{"formula": "Ag3NbSe4", "sg": "No. 215", "xc": "r²SCAN+rVV10", "energy of formation [eV/atom]": -0.44}
{"formula": "ordered K0.25Na0.75GaTe2", "sg": "No. 4", "xc": "HSE06", "calculated band gap with spin-orbit coupling [eV]": 2.19}
{"formula": "CaCuLiS4Sn", "sg": "No. 82", "xc": "r²SCAN+rVV10", "volume [Å³/atom]": 21.5}
{"formula": "Ni2PtSi6", "sg": "No. 15", "case": "(22-1) surface, nonmagnetic calculation", "xc": "r2SCAN", "work function [eV]": 4.83}
{"formula": "AsInTe2Zr2", "sg": "No. 164", "xc": "r²SCAN+rVV10", "energy of formation [eV/atom]": -0.96}
{"formula": "Ge12RhRu7", "sg": "No. 18", "xc": "r2SCAN", "volume [Å³/atom]": 15.2}
{"formula": "Hg7MoP13", "sg": "No. 147", "xc": "r²SCAN+rVV10", "energy of formation [eV/atom]": 0.11}
{"formula": "Cu2LuO4Y", "sg": "No. 166", "xc": "optB86b-vdW", "net moment [μB/atom]": 0.00}
{"formula": "MgNZr2", "sg": "No. 166", "xc": "r2SCAN", "shear modulus [GPa]": 41, "Young's modulus [GPa]": 107}
{"formula": "Ge2P2Se6", "sg": "No. 14", "xc": "r²SCAN+D4", "calculated band gap [eV]": 1.78}
{"formula": "Ba8Sr7Pd(O2)16", "sg": "P1", "xc": "r2SCAN", "volume [Å³/atom]": 15.8}
{"formula": "NbRbSSe", "sg": "No. 186", "case": "(10-12) surface", "xc": "r²SCAN+rVV10", "remark": "may be polar", "surface energy [J/m2]": 0.94}
{"formula": "rhodium aluminide", "sg": "No. 198", "case": "(100) surface", "xc": "r2SCAN", "surface energy [J/m2]": 2.06}
{"formula": "Mg2Pt4Si", "sg": "P4/mmm", "case": "neutral Mg vacancy", "xc": "r2SCAN", "change of the net moment by a vacancy [μB]": 0.00}
{"formula": "ordered Cd0.5Zn0.5O", "sg": "No. 33", "xc": "HSE06", "calculated band gap [eV]": 1.61}
{"formula": "Si22Tc5W7Zn2", "sg": "No. 123", "xc": "r2SCAN", "net moment [μB/atom]": 0.00}
{"formula": "Mo7S13", "sg": "No. 51", "xc": "r²SCAN+D4", "volume [Å³/atom]": 18.6}
{"formula": "S4Se5Ta21", "sg": "No. 75", "xc": "r²SCAN+rVV10", "net moment [μB/atom]": 0.00}
{"formula": "Mg4P6Rh6Ru", "sg": "No. 229", "xc": "PBEsol", "energy of formation [eV/atom]": -0.83}
{"formula": "LuNpO4", "sg": "R-3m", "xc": "r2SCAN", "energy of formation [eV/atom]": -3.60}
{"formula": "Ge2N4Ti", "sg": "No. 11", "xc": "r2SCAN", "volume [Å³/atom]": 12.9}
{"formula": "AgBiCr4O14", "sg": "No. 79", "xc": "HSE06", "calculated band gap [eV]": 3.18}
{"formula": "CsCuPo3Th", "sg": "No. 11", "case": "(20-1) surface", "xc": "r²SCAN+rVV10", "remark": "perhaps lowered by a distortion", "surface energy [J/m2]": 0.29}
{"formula": "CdNa2Se4Sn", "sg": "No. 82", "xc": "r²SCAN+rVV10", "density [g/cm³]": 4.17, "energy above competing phases [meV/atom]": 34, "cohesive energy [eV/atom]": 3.09}